- CF3COOH adsorbed on amorphous SiO2 with 4.1 OH per nm², coverage 0.69 per nm², intact: r²SCAN+rVV10 (remark: one small patch, and a learned potential made the glass; the surface is metastable, as it has a lower form) surface preparation energy (distortion to the adsorption geometry) 0.07 eV, molecular deformation energy on adsorption 0.05 eV, interaction term of the adsorption energy, with adsorbate and surface in their deformed geometries -1.15 eV, nonlocal dispersion contribution to the adsorption energy -0.34 eV
- PH3 adsorbate on a bare silicon (100) substrate, p(2×2) buckled-dimer surface, undissociated, 0.85 molecules/nm²: r²SCAN+rVV10 surface preparation energy (distortion to the adsorption geometry) 0.17 eV, molecular deformation energy on adsorption 0.16 eV, interaction term of the adsorption energy, with adsorbate and surface in their deformed geometries -1.62 eV, nonlocal dispersion contribution to the adsorption energy -0.16 eV, ΔE_ZPE on adsorption 0.09 eV, top harmonic vibrational wavenumber of the adsorbate 2467 cm⁻¹
- SiI4 on clean TiN(100), undissociated, 0.86 molecules/nm²: r²SCAN+rVV10 (remark: partly dissociated, with a bond stretched by over 18%; at best metastable, as a reacted form is lower in r2SCAN+rVV10) surface preparation energy (distortion to the adsorption geometry) 1.11 eV, molecular deformation energy on adsorption 4.37 eV, interaction term of the adsorption energy, with adsorbate and surface in their deformed geometries -9.04 eV, nonlocal dispersion contribution to the adsorption energy -0.90 eV, ΔE_ZPE on adsorption -0.03 eV, top harmonic vibrational wavenumber of the adsorbate 333 cm⁻¹
- H adatom on hydroxylated monoclinic HfO2(001) with 7.6 bridging OH per nm², adsorbate loading of 0.95 per nm²: r²SCAN+rVV10 surface preparation energy (distortion to the adsorption geometry) 1.49 eV, interaction term of the adsorption energy, with adsorbate and surface in their deformed geometries -2.01 eV, nonlocal dispersion contribution to the adsorption energy -0.08 eV, ΔE_ZPE on adsorption 0.31 eV, top harmonic vibrational wavenumber of the adsorbate 3714 cm⁻¹
- AlMe3 adsorbed on bare anatase TiO2(001), undissociated, 0.78 molecules/nm²: r²SCAN+rVV10 (remark: the real surface's reconstruction is left out; at best metastable, as a reacted form is lower in r2SCAN+rVV10; a bond of the surface opens) surface preparation energy (distortion to the adsorption geometry) 1.38 eV, molecular deformation energy on adsorption 2.48 eV, interaction term of the adsorption energy, with adsorbate and surface in their deformed geometries -6.33 eV, nonlocal dispersion contribution to the adsorption energy -0.25 eV
- Sn(NMe2)4 adsorbed on bare amorphous InGaZnO4, undissociated, 0.86 molecules/nm²: r²SCAN+rVV10 (remark: one small patch, and a learned potential made the glass) surface preparation energy (distortion to the adsorption geometry) 1.64 eV, molecular deformation energy on adsorption 3.23 eV, interaction term of the adsorption energy, with adsorbate and surface in their deformed geometries -8.88 eV, nonlocal dispersion contribution to the adsorption energy -1.09 eV
- atomic H adsorbed on Si0.5Ge0.5(100)-(2×1), with one Cl on each dimer atom, coverage 0.82 per nm²: r²SCAN+rVV10 (remark: one random arrangement of the alloy; a bond of the surface opens) surface preparation energy (distortion to the adsorption geometry) 2.23 eV, interaction term of the adsorption energy, with adsorbate and surface in their deformed geometries -3.75 eV, nonlocal dispersion contribution to the adsorption energy -0.05 eV, ΔE_ZPE on adsorption 0.22 eV, top harmonic vibrational wavenumber of the adsorbate 2165 cm⁻¹
- Hf(NEt2)4 adsorbed on β-Si3N4(0001) with 6.0 F and 6.0 NH per nm², undissociated, 0.67 molecules/nm²: r²SCAN+rVV10 surface preparation energy (distortion to the adsorption geometry) 0.01 eV, molecular deformation energy on adsorption 0.03 eV, interaction term of the adsorption energy, with adsorbate and surface in their deformed geometries -0.89 eV, nonlocal dispersion contribution to the adsorption energy -0.73 eV
- Mo(NtBu)2(NMe2)2 adsorbed on bare Cu(111), coverage 0.67 per nm², intact: r²SCAN+rVV10 surface preparation energy (distortion to the adsorption geometry) 0.54 eV, molecular deformation energy on adsorption 1.11 eV, interaction term of the adsorption energy, with adsorbate and surface in their deformed geometries -3.61 eV, nonlocal dispersion contribution to the adsorption energy -1.32 eV
- Mo(CO)6 adsorbed on fluorinated β-Ga2O3(010) with 2.9 terminal and 8.7 bridging F per nm², undissociated, 0.73 molecules/nm²: r²SCAN+rVV10 (remark: the surface is metastable, as it has a lower form) surface preparation energy (distortion to the adsorption geometry) 0.11 eV, molecular deformation energy on adsorption 0.09 eV, interaction term of the adsorption energy, with adsorbate and surface in their deformed geometries -1.28 eV, nonlocal dispersion contribution to the adsorption energy -0.53 eV
- acetylacetone (enol) adsorbed on fluorinated monoclinic ZrO2(-111), with 18.0 F per nm², undissociated, 0.75 molecules/nm²: r²SCAN+rVV10 (remark: the surface is metastable, as it has a lower form; a bond of the surface opens) surface preparation energy (distortion to the adsorption geometry) 1.10 eV, molecular deformation energy on adsorption 0.56 eV, interaction term of the adsorption energy, with adsorbate and surface in their deformed geometries -3.03 eV, nonlocal dispersion contribution to the adsorption energy -0.46 eV
- TaF5 adsorbed on hydroxylated α-Al2O3(0001), with 15.3 bridging OH per nm², coverage 0.73 per nm², intact: r²SCAN+rVV10 (remark: a bond of the surface opens) surface preparation energy (distortion to the adsorption geometry) 1.01 eV, molecular deformation energy on adsorption 0.98 eV, interaction term of the adsorption energy, with adsorbate and surface in their deformed geometries -4.00 eV, nonlocal dispersion contribution to the adsorption energy -0.35 eV, ΔE_ZPE on adsorption 0.02 eV, top harmonic vibrational wavenumber of the adsorbate 702 cm⁻¹